Calculated properties

PET-OMat-S (machine-learned potential) gives ScNiCu [I4mm] a min. optical phonon freq. at Γ (imag. as negative) of 154.6 cm-1.